Computed values

Task: estimate the r2SCAN molecular dynamics result for the recoil ejection of SiCl from the surface of initially clean Si(100)-p(2×2) (asymmetric dimers) with 1.7 HCl/nm² added (T = 0 K, supercell area 1.18 nm², one trajectory following a 9.443 eV outward normal recoil of the whole SiCl species, with its Si atom 1.94 Å deeper than the topmost atom and 3 Si–Si bonds to the surface).
Answer: force on the SiCl group directed back towards the surface at 9.75 fs 3.42 eV/Å, force on the SiCl group directed back towards the surface at 20.26 fs 4.65 eV/Å, force on the SiCl group directed back towards the surface at 33.87 fs 3.48 eV/Å, force on the SiCl group directed back towards the surface at 49.2 fs 2.02 eV/Å, force on the SiCl group directed back towards the surface at 66.8 fs 1.88 eV/Å and force on the SiCl group directed back towards the surface at 91 fs 1.36 eV/Å